Relaxed structures from a DFT study of a regular Al-O bond near the interface of Al2O3 on Si(001)

They can include metastable forms and reference structures, such as a clean host or a free molecule. Learned potentials proposed many of the starting structures, and made any amorphous part.

A reaction's end (Al54H6O94Si104), relaxed in r2SCAN:
258
Lattice="10.8885 0 0 0 10.8885 0 0.0498 0.3116 31.9149" pbc="T T T"
O 1.436 4.231 0.048
O 4.016 7.09 0.11
Si 8.36 2.576 0.542
Si 0.227 5.29 0.53
Si 5.09 5.918 0.531
Si 5.991 10.427 0.495
Si 7.719 8.757 0.64
Si 10.685 0.438 0.673
Si 2.549 3.178 0.702
Si 3.028 8.254 0.718
Si 6.852 1.337 1.837
Si 1.368 6.959 1.808
Si 6.786 6.97 1.843
Si 9.547 4.163 1.873
Si 9.479 9.693 1.876
Si 1.413 1.543 1.962
Si 4.09 4.337 1.983
Si 4.298 9.677 2.003
Si 2.822 0.148 3.236
Si 5.497 2.834 3.151
Si 8.185 5.584 3.163
Si 0.014 8.309 3.172
Si 8.188 0.132 3.343
Si 10.874 2.851 3.321
Si 2.69 5.655 3.311
Si 5.523 8.264 3.376
Si 6.835 4.212 4.546
Si 4.135 1.534 4.599
Si 1.361 4.244 4.641
Si 9.536 6.953 4.562
Si 1.395 9.668 4.552
Si 9.543 1.496 4.682
Si 4.085 6.955 4.675
Si 6.862 9.64 4.706
Si 0.046 0.119 5.964
Si 5.467 0.152 5.99
Si 2.745 2.87 5.965
Si 8.169 2.883 5.981
Si 5.467 5.554 5.951
Si 10.885 5.607 5.973
Si 2.724 8.33 5.983
Si 8.222 8.278 6.014
Si 1.386 1.494 7.331
Si 4.104 4.221 7.325
Si 9.534 4.239 7.341
Si 6.821 6.916 7.337
Si 1.372 6.959 7.343
Si 4.088 9.678 7.345
Si 9.582 9.662 7.343
Si 6.824 1.514 7.356
Si 2.726 0.134 8.708
Si 8.207 0.137 8.692
Si 5.446 2.876 8.697
Si 10.893 2.853 8.687
Si 2.748 5.583 8.684
Si 8.18 5.581 8.715
Si 0.028 8.318 8.713
Si 5.456 8.297 8.688
Si 4.088 1.503 10.037
Si 1.371 4.221 10.033
Si 6.837 9.659 10.041
Si 9.54 1.498 10.091
Si 6.815 4.22 10.067
Si 4.106 6.93 10.07
Si 9.537 6.974 10.053
Si 1.367 9.668 10.094
Si 5.485 0.167 11.366
Si 2.711 2.837 11.39
Si 8.135 2.845 11.44
Si 5.504 5.598 11.447
Si 10.897 5.601 11.372
Si 2.729 8.282 11.421
Si 8.181 8.311 11.441
Si 10.887 0.128 11.477
Si 4.129 4.161 12.699
Si 9.489 4.285 12.708
Si 4.147 9.675 12.676
Si 1.367 1.509 12.815
Si 6.787 1.471 12.842
Si 1.347 6.92 12.781
Si 6.87 6.957 12.859
Si 9.49 9.671 12.857
Si 10.787 2.931 14.049
Si 2.789 5.508 14.007
Si 5.496 8.415 14.106
Si 2.816 10.971 14.07
Si 5.402 2.84 14.185
Si 8.232 5.565 14.243
Si 10.841 8.256 14.17
Si 8.108 11.022 14.276
Si 1.381 4.194 15.345
Si 4.114 6.965 15.261
Si 1.399 9.646 15.377
Si 9.439 1.654 15.521
Si 4.057 1.439 15.586
Si 6.781 4.181 15.552
Si 9.563 6.935 15.701
Si 6.736 9.669 15.726
Si 0.374 0.556 16.405
Si 2.046 2.241 16.486
Si 2.649 8.124 16.634
Si 5.655 5.91 16.653
Si 0.482 5.801 16.772
Si 5.577 0.399 17.128
Si 7.913 2.728 17.067
Si 7.944 8.096 17.052
O 1.555 6.998 17.182
O 6.825 6.889 17.318
O 6.925 1.387 17.536
H 0.089 0.311 17.846
H 4.825 5.399 17.769
O 3.602 8.704 17.79
O 2.073 2.335 18.166
O 0.382 5.031 18.205
H 3.52 2.742 18.446
H 4.954 3.466 18.356
O 8.485 8.766 18.411
O 8.229 3.375 18.486
O 5.225 0.271 18.764
O 4.367 2.945 18.914
Al 1.563 0.85 19.307
Al 0.983 3.661 19.27
O 1.513 10.031 19.257
Al 7.024 0.876 19.455
Al 3.775 8.284 19.459
O 8.787 0.609 19.603
O 2.482 4.664 19.579
O 5.487 7.675 19.601
O 0.315 2.067 19.703
Al 1.218 6.066 19.777
O 5.619 4.765 19.877
O 8.026 5.654 19.884
Al 6.389 6.263 20.047
O 2.299 7.492 20.004
Al 8.664 9.627 19.965
O 10.755 7.235 20.106
Al 7.583 3.83 20.179
Al 4.428 0.222 20.444
O 6.609 2.287 20.367
Al 4.016 4.268 20.381
Al 0.896 8.796 20.361
O 6.942 10.174 20.407
O 2.879 1.08 20.492
O 0.257 4.725 20.582
Al 9.803 1.613 20.656
O 4.279 9.411 20.734
Al 9.218 6.628 20.754
O 10.21 9.652 20.802
Al 6.016 8.734 21.026
O 8.154 8.107 21.106
O 9.072 3.154 21.18
O 4.156 3.039 21.667
O 6.161 6.686 21.792
O 5.233 0.729 21.949
O 3.477 5.471 21.894
O 10.616 0.94 22.055
Al 2.809 1.935 22.055
Al 5.867 2.5 22.109
O 6.95 4.075 22.083
O 1.415 9.231 22.111
Al 10.496 4.426 22.181
O 1.515 3.143 22.337
O 9.148 5.699 22.292
Al 10.67 10.041 22.523
Al 4.672 6.446 22.693
O 6.238 9.145 22.776
O 7.396 1.672 22.929
Al 2.258 4.655 22.896
Al 8.252 8.441 22.904
Al 6.699 10.932 22.92
Al 8.347 3.134 22.984
O 0.797 5.616 23.044
Al 7.247 5.59 23.125
O 10.042 8.308 23.181
O 2.181 0.924 23.33
O 4.009 7.939 23.257
O 8.387 10.215 23.259
Al 2.464 8.758 23.402
Al 0.433 1.804 23.53
O 10.09 3.172 23.474
Al 0.055 6.98 23.936
O 5.335 2.735 23.985
O 5.505 5.58 23.961
O 7.691 7.157 23.98
O 7.965 4.352 24.331
Al 5.01 9.173 24.277
O 10.777 10.829 24.254
O 3.021 4.128 24.388
O 5.774 10.828 24.522
O 1.493 7.848 24.575
Al 4.777 4.216 24.692
O 3.238 9.774 24.692
Al 9.16 10.494 24.847
Al 2.18 0.448 25.08
Al 5.109 1.424 25.098
O 1.063 2.061 25.306
O 10.284 6.154 25.348
Al 8.894 5.074 25.599
O 3.474 1.583 25.692
Al 7.425 7.692 25.663
O 5.733 8.291 25.656
O 8.582 9.057 25.713
Al 2.343 3.174 25.828
O 8.588 0.62 26.198
Al 2.017 8.438 26.2
O 1.472 10.224 26.432
O 4.511 4.352 26.471
O 1.875 4.918 26.534
O 7.749 6.109 26.458
O 5.898 2.023 26.574
O 9.895 4.235 26.816
O 3.489 7.447 26.76
Al 0.308 5.745 26.904
Al 3.413 5.711 27.05
Al 7.379 1.38 27.183
O 0.816 7.522 27.182
Al 5.203 8.12 27.42
Al 8.255 9.765 27.374
O 2.756 2.9 27.726
Al 4.743 2.874 27.672
O 7.274 8.302 27.689
Al 0.436 10.872 27.731
Al 9.696 2.986 27.993
O 9.968 9.732 27.964
O 7.985 2.661 28.177
Al 7.636 6.601 28.181
O 7.076 10.899 28.227
O 10.64 1.528 28.33
O 5.676 6.555 28.269
O 4.698 9.437 28.379
O 9.454 6.899 28.544
Al 10.666 8.137 28.486
O 0.537 5.232 28.676
O 4.45 1.363 28.775
O 3.335 5.287 28.834
Al 2.721 1.549 28.941
O 5.618 3.788 28.949
Al 1.928 4.198 28.858
O 1.816 10.947 28.931
Al 5.47 10.763 29.118
O 7.977 5.232 29.301
Al 5.016 5.408 29.412
Al 7.298 3.645 29.525
Al 9.832 5.415 29.615
O 9.924 3.52 29.685
O 1.665 2.7 29.888
O 0.591 8.577 29.891
Al 10.869 2.081 30.173
Al 1.415 9.949 30.372
O 5.701 10.917 30.842
O 0.399 0.435 31.027
O 5.521 5.556 31.037
O 7.532 3.158 31.148
O 10.297 6.018 31.169
H 8.184 8.688 31.17
H 3.418 2.86 31.544
O 2.623 9.63 31.513
O 9.779 1.984 31.882

A reaction's end (Al54H6O94Si104), relaxed in r2SCAN:
258
Lattice="10.8885 0 0 0 10.8885 0 0.0498 0.3116 31.9149" pbc="T T T"
O 1.437 4.231 0.048
O 4.017 7.09 0.11
Si 8.36 2.576 0.543
Si 0.228 5.29 0.53
Si 5.09 5.918 0.531
Si 5.991 10.427 0.495
Si 7.719 8.757 0.64
Si 10.685 0.437 0.673
Si 2.55 3.178 0.702
Si 3.029 8.254 0.718
Si 6.852 1.337 1.837
Si 1.368 6.959 1.808
Si 6.786 6.969 1.843
Si 9.548 4.163 1.873
Si 9.479 9.693 1.876
Si 1.413 1.542 1.962
Si 4.09 4.337 1.983
Si 4.298 9.677 2.003
Si 2.823 0.148 3.236
Si 5.497 2.834 3.151
Si 8.185 5.584 3.163
Si 0.014 8.309 3.171
Si 8.189 0.131 3.343
Si 10.874 2.851 3.321
Si 2.69 5.655 3.311
Si 5.524 8.264 3.376
Si 6.835 4.212 4.545
Si 4.135 1.534 4.599
Si 1.361 4.244 4.641
Si 9.536 6.953 4.562
Si 1.395 9.668 4.552
Si 9.543 1.496 4.682
Si 4.085 6.955 4.675
Si 6.862 9.64 4.706
Si 0.047 0.119 5.963
Si 5.467 0.152 5.989
Si 2.745 2.87 5.965
Si 8.169 2.883 5.981
Si 5.468 5.554 5.95
Si 10.886 5.607 5.972
Si 2.724 8.33 5.983
Si 8.223 8.278 6.014
Si 1.386 1.494 7.331
Si 4.105 4.221 7.325
Si 9.534 4.24 7.341
Si 6.822 6.916 7.337
Si 1.372 6.96 7.342
Si 4.088 9.678 7.344
Si 9.582 9.663 7.343
Si 6.824 1.514 7.356
Si 2.727 0.134 8.708
Si 8.208 0.138 8.692
Si 5.447 2.876 8.697
Si 10.893 2.853 8.687
Si 2.749 5.583 8.683
Si 8.18 5.581 8.715
Si 0.028 8.318 8.713
Si 5.456 8.297 8.688
Si 4.089 1.504 10.037
Si 1.372 4.221 10.032
Si 6.837 9.659 10.041
Si 9.541 1.499 10.09
Si 6.815 4.22 10.066
Si 4.107 6.93 10.069
Si 9.538 6.974 10.053
Si 1.367 9.668 10.094
Si 5.486 0.167 11.365
Si 2.711 2.837 11.389
Si 8.135 2.845 11.44
Si 5.505 5.599 11.447
Si 10.897 5.601 11.372
Si 2.729 8.283 11.421
Si 8.181 8.311 11.441
Si 10.887 0.129 11.477
Si 4.13 4.161 12.699
Si 9.49 4.285 12.707
Si 4.147 9.676 12.676
Si 1.368 1.51 12.815
Si 6.788 1.472 12.842
Si 1.348 6.921 12.781
Si 6.87 6.958 12.859
Si 9.49 9.672 12.856
Si 10.787 2.931 14.049
Si 2.789 5.508 14.006
Si 5.496 8.415 14.106
Si 2.816 10.972 14.069
Si 5.402 2.841 14.184
Si 8.232 5.564 14.243
Si 10.841 8.256 14.169
Si 8.108 11.023 14.276
Si 1.381 4.194 15.345
Si 4.114 6.966 15.26
Si 1.399 9.646 15.376
Si 9.439 1.654 15.521
Si 4.057 1.439 15.585
Si 6.781 4.181 15.552
Si 9.563 6.936 15.701
Si 6.736 9.67 15.726
Si 0.374 0.557 16.404
Si 2.046 2.242 16.486
Si 2.649 8.125 16.634
Si 5.655 5.911 16.653
Si 0.483 5.802 16.771
Si 5.577 0.399 17.128
Si 7.913 2.728 17.067
Si 7.944 8.097 17.051
O 1.555 6.998 17.181
O 6.824 6.89 17.317
O 6.925 1.386 17.535
H 0.09 0.311 17.846
H 4.825 5.402 17.77
O 3.601 8.704 17.79
O 2.072 2.336 18.166
O 0.383 5.031 18.205
H 3.518 2.743 18.448
H 4.952 3.47 18.356
O 8.485 8.766 18.411
O 8.228 3.375 18.486
O 5.225 0.271 18.764
O 4.366 2.946 18.915
Al 1.563 0.851 19.306
Al 0.982 3.662 19.27
O 1.512 10.032 19.257
Al 7.024 0.875 19.455
Al 3.775 8.284 19.458
O 8.786 0.609 19.603
O 2.481 4.664 19.581
O 5.486 7.674 19.601
O 0.315 2.067 19.703
Al 1.217 6.067 19.776
O 5.619 4.765 19.878
O 8.026 5.654 19.884
Al 6.389 6.263 20.048
O 2.298 7.492 20.003
Al 8.663 9.627 19.965
O 10.755 7.236 20.105
Al 7.582 3.829 20.179
Al 4.427 0.222 20.443
O 6.608 2.286 20.367
Al 4.015 4.268 20.382
Al 0.895 8.796 20.361
O 6.941 10.173 20.406
O 2.879 1.08 20.491
O 0.255 4.726 20.581
Al 9.802 1.613 20.655
O 4.279 9.411 20.734
Al 9.218 6.627 20.754
O 10.21 9.652 20.802
Al 6.016 8.734 21.026
O 8.154 8.106 21.105
O 9.071 3.153 21.18
O 4.155 3.039 21.668
O 6.161 6.686 21.793
O 5.233 0.729 21.949
O 3.478 5.471 21.894
O 10.615 0.94 22.055
Al 2.808 1.936 22.055
Al 5.867 2.499 22.109
O 6.949 4.074 22.083
O 1.415 9.231 22.111
Al 10.497 4.426 22.181
O 1.514 3.145 22.336
O 9.148 5.699 22.292
Al 10.669 10.041 22.523
Al 4.672 6.446 22.693
O 6.237 9.144 22.776
O 7.396 1.671 22.929
Al 2.258 4.655 22.896
Al 8.251 8.441 22.903
Al 6.699 10.932 22.92
Al 8.347 3.133 22.983
O 0.797 5.616 23.043
Al 7.247 5.59 23.125
O 10.042 8.308 23.181
O 2.179 0.925 23.33
O 4.009 7.939 23.258
O 8.386 10.215 23.259
Al 2.464 8.758 23.402
Al 0.432 1.804 23.53
O 10.09 3.172 23.474
Al 0.055 6.98 23.936
O 5.335 2.734 23.985
O 5.505 5.579 23.961
O 7.691 7.157 23.98
O 7.965 4.352 24.331
Al 5.01 9.173 24.277
O 10.777 10.829 24.255
O 3.021 4.127 24.388
O 5.774 10.828 24.523
O 1.493 7.848 24.575
Al 4.777 4.216 24.692
O 3.238 9.775 24.69
Al 9.159 10.493 24.847
Al 2.18 0.448 25.08
Al 5.108 1.423 25.099
O 1.063 2.061 25.306
O 10.284 6.153 25.347
Al 8.894 5.073 25.598
O 3.474 1.583 25.693
Al 7.425 7.691 25.663
O 5.732 8.29 25.656
O 8.582 9.057 25.713
Al 2.343 3.174 25.829
O 8.587 0.62 26.198
Al 2.016 8.437 26.2
O 1.472 10.223 26.432
O 4.51 4.351 26.471
O 1.874 4.918 26.533
O 7.749 6.109 26.458
O 5.898 2.022 26.575
O 9.895 4.234 26.816
O 3.488 7.446 26.76
Al 0.308 5.744 26.904
Al 3.412 5.71 27.051
Al 7.379 1.379 27.183
O 0.816 7.521 27.182
Al 5.202 8.119 27.42
Al 8.255 9.764 27.374
O 2.756 2.9 27.727
Al 4.743 2.873 27.673
O 7.274 8.301 27.689
Al 0.436 10.871 27.731
Al 9.695 2.986 27.993
O 9.968 9.732 27.964
O 7.984 2.66 28.177
Al 7.636 6.6 28.181
O 7.076 10.898 28.227
O 10.639 1.527 28.331
O 5.676 6.555 28.269
O 4.698 9.436 28.379
O 9.454 6.899 28.545
Al 10.666 8.136 28.487
O 0.537 5.231 28.676
O 4.449 1.363 28.775
O 3.334 5.287 28.835
Al 2.721 1.549 28.942
O 5.617 3.787 28.949
Al 1.928 4.197 28.861
O 1.816 10.946 28.931
Al 5.47 10.763 29.118
O 7.977 5.232 29.301
Al 5.016 5.408 29.413
Al 7.298 3.644 29.525
Al 9.832 5.414 29.615
O 9.924 3.52 29.685
O 1.665 2.699 29.889
O 0.592 8.576 29.891
Al 10.869 2.08 30.174
Al 1.415 9.948 30.372
O 5.701 10.917 30.842
O 0.398 0.434 31.027
O 5.521 5.556 31.037
O 7.533 3.158 31.148
O 10.298 6.018 31.169
H 8.182 8.687 31.17
H 3.418 2.859 31.544
O 2.624 9.629 31.512
O 9.78 1.984 31.882

A reaction's end (Al54H6O94Si104), relaxed in r2SCAN:
258
Lattice="10.8885 0 0 0 10.8885 0 0.0498 0.3116 31.9149" pbc="T T T"
O 4.086 7.103 0.077
Si 0.274 5.304 0.502
Si 5.148 5.926 0.52
Si 6.036 10.436 0.488
Si 8.381 2.578 0.552
Si 2.605 3.212 0.635
Si 7.777 8.772 0.602
Si 10.717 0.426 0.681
Si 3.083 8.262 0.672
Si 6.903 1.33 1.843
Si 1.433 6.965 1.773
Si 6.863 6.973 1.8
Si 1.483 1.558 1.901
Si 9.621 4.153 1.852
Si 9.533 9.681 1.867
Si 4.146 4.34 1.952
Si 4.351 9.672 1.976
Si 5.562 2.845 3.127
Si 8.268 5.592 3.126
Si 0.092 8.312 3.144
Si 2.893 0.167 3.192
Si 8.264 0.131 3.327
Si 0.073 2.85 3.289
Si 2.761 5.663 3.277
Si 5.601 8.262 3.335
Si 6.924 4.215 4.506
Si 9.626 6.95 4.527
Si 1.484 9.674 4.511
Si 4.217 1.534 4.563
Si 9.639 1.49 4.649
Si 1.45 4.241 4.605
Si 4.175 6.949 4.636
Si 6.949 9.629 4.667
Si 0.149 0.12 5.93
Si 5.57 0.153 5.935
Si 2.844 2.875 5.928
Si 8.27 2.886 5.936
Si 0.096 5.608 5.928
Si 5.567 5.557 5.912
Si 2.826 8.337 5.936
Si 8.321 8.279 5.972
Si 1.501 1.491 7.29
Si 6.932 1.505 7.302
Si 4.217 4.216 7.286
Si 9.647 4.235 7.291
Si 6.934 6.915 7.292
Si 1.484 6.953 7.29
Si 4.213 9.675 7.285
Si 9.692 9.654 7.3
Si 2.876 0.139 8.642
Si 8.324 0.137 8.64
Si 0.129 2.859 8.637
Si 5.571 2.869 8.648
Si 2.865 5.583 8.637
Si 5.576 8.297 8.638
Si 8.306 5.583 8.657
Si 0.152 8.311 8.66
Si 4.219 1.505 9.999
Si 9.674 1.495 10.023
Si 1.502 4.216 9.994
Si 6.957 4.211 9.996
Si 4.237 6.922 10.015
Si 9.675 6.957 10.002
Si 1.542 9.652 9.998
Si 6.964 9.653 9.99
Si 0.201 0.131 11.339
Si 5.627 0.17 11.317
Si 0.151 5.596 11.34
Si 2.848 2.842 11.361
Si 8.295 2.865 11.376
Si 5.638 5.572 11.367
Si 2.871 8.273 11.37
Si 8.32 8.296 11.374
Si 4.282 9.675 12.618
Si 4.281 4.164 12.668
Si 9.656 4.271 12.689
Si 1.507 6.902 12.75
Si 9.744 9.655 12.675
Si 1.495 1.495 12.761
Si 6.951 1.499 12.757
Si 7.007 6.905 12.769
Si 8.449 0.184 14.006
Si 2.952 5.504 14.008
Si 5.656 8.378 13.988
Si 2.94 10.97 14.014
Si 5.55 2.834 14.147
Si 0.07 2.918 14.05
Si 0.1 8.249 14.101
Si 8.363 5.54 14.197
Si 4.275 6.989 15.256
Si 1.522 9.646 15.329
Si 7.172 9.652 15.29
Si 1.595 4.121 15.367
Si 4.212 1.398 15.525
Si 9.589 1.631 15.506
Si 6.92 4.173 15.541
Si 9.702 6.923 15.63
Si 0.547 0.564 16.403
Si 5.943 0.192 16.6
Si 2.272 2.208 16.641
Si 5.826 5.94 16.637
Si 2.708 8.083 16.596
Si 0.581 5.739 16.692
Si 8.104 8.171 16.943
Si 7.961 2.64 17.075
O 1.639 6.939 17.121
O 6.942 7.023 17.205
O 6.914 1.3 17.512
H 4.799 9.456 17.73
O 5.662 9.947 17.726
H 0.192 0.255 17.818
H 5.089 5.415 17.804
O 3.502 8.645 17.884
O 0.38 5.026 18.153
O 2.191 2.309 18.313
O 8.561 8.855 18.326
O 8.274 3.28 18.506
H 4.646 1.867 19.173
O 4.886 0.935 19.252
Al 0.895 3.65 19.284
O 1.455 10.025 19.328
Al 1.528 0.855 19.356
Al 6.821 0.895 19.462
Al 3.612 8.247 19.568
O 8.638 0.638 19.659
O 0.225 2.048 19.69
O 2.316 4.676 19.707
Al 1.014 6.076 19.75
O 5.313 7.59 19.697
O 5.207 4.723 19.865
O 7.809 5.575 19.895
Al 8.553 9.666 19.909
Al 6.139 6.111 20.123
O 10.572 7.265 20.078
O 2.124 7.47 20.075
Al 7.682 3.748 20.199
O 6.791 10.155 20.294
O 6.593 2.35 20.42
Al 0.748 8.807 20.392
O 10.879 4.767 20.497
Al 4.192 0.258 20.749
Al 9.736 1.563 20.684
Al 3.74 4.458 20.669
Al 9.056 6.575 20.73
O 2.613 1.028 20.761
O 4.181 9.423 20.768
O 10.075 9.684 20.828
Al 5.945 8.744 20.985
O 8.007 8.1 21.083
O 9.058 3.122 21.266
O 4.014 3.026 21.677
O 6.066 6.595 21.863
O 5.172 0.755 22.106
O 10.512 0.948 22.134
Al 2.546 2.094 22.145
Al 5.786 2.535 22.14
O 6.873 4.069 22.131
O 3.354 5.555 22.087
O 1.364 3.393 22.233
Al 10.45 4.383 22.173
O 1.287 9.255 22.163
O 9.018 5.669 22.285
Al 10.528 10.046 22.555
Al 4.62 6.493 22.835
O 6.143 9.16 22.767
Al 8.121 8.438 22.885
O 7.33 1.688 23.012
Al 6.624 10.958 22.998
Al 8.277 3.144 23.051
Al 2.091 4.772 23.05
Al 7.177 5.579 23.149
O 0.637 5.706 23.065
O 9.913 8.331 23.211
O 3.914 7.976 23.337
O 8.284 10.208 23.282
Al 2.364 8.802 23.441
O 1.971 1.131 23.474
O 10.025 3.167 23.575
Al 0.192 1.697 23.747
O 5.227 2.754 24.018
Al 10.822 7.04 23.998
O 7.587 7.167 23.997
O 5.414 5.582 24.077
Al 4.925 9.218 24.309
O 10.619 10.834 24.327
O 2.883 4.075 24.439
O 7.891 4.365 24.378
O 1.4 7.897 24.629
O 3.178 9.911 24.607
O 5.742 10.833 24.614
Al 4.651 4.211 24.752
Al 9.005 10.474 24.892
Al 5.04 1.441 25.137
Al 2.133 0.487 25.167
O 10.192 6.181 25.402
O 0.925 2.014 25.532
Al 8.813 5.087 25.645
Al 7.313 7.683 25.679
O 5.628 8.304 25.69
O 3.41 1.618 25.776
O 8.463 9.047 25.764
Al 2.219 3.182 25.938
O 8.5 0.627 26.231
Al 1.894 8.405 26.284
O 4.392 4.351 26.526
O 1.784 4.955 26.534
O 7.66 6.122 26.492
O 1.415 10.194 26.451
O 5.829 2.05 26.608
O 3.386 7.453 26.81
O 9.815 4.249 26.863
Al 0.22 5.735 26.956
Al 3.308 5.713 27.12
Al 7.3 1.389 27.219
O 0.709 7.509 27.245
Al 8.16 9.754 27.428
Al 5.118 8.123 27.463
Al 4.651 2.871 27.706
Al 0.356 10.881 27.731
O 2.654 2.937 27.813
O 7.172 8.302 27.756
Al 9.628 2.985 28.032
O 9.889 9.732 27.989
O 7.917 2.659 28.219
Al 7.552 6.601 28.219
O 6.988 10.901 28.249
O 5.579 6.543 28.282
O 10.551 1.514 28.378
O 4.608 9.438 28.421
Al 10.571 8.142 28.547
O 9.367 6.901 28.593
O 0.476 5.225 28.72
O 4.363 1.359 28.797
O 3.25 5.297 28.91
O 1.748 10.938 28.919
Al 2.637 1.546 28.98
O 5.539 3.775 28.98
Al 1.851 4.203 29.031
Al 5.393 10.767 29.145
O 7.907 5.222 29.322
Al 4.949 5.4 29.44
Al 7.219 3.642 29.564
O 9.875 3.518 29.718
Al 9.759 5.408 29.651
O 0.537 8.566 29.93
O 1.59 2.661 29.972
Al 10.789 2.048 30.203
Al 1.395 9.93 30.368
O 5.699 10.949 30.849
O 0.38 0.398 31.032
O 5.552 5.539 31.03
H 8.248 8.722 31.128
O 7.522 3.157 31.177
O 10.282 6.025 31.182
H 3.488 2.93 31.465
O 2.66 9.618 31.453
O 9.784 1.962 31.884
O 1.559 4.598 31.874
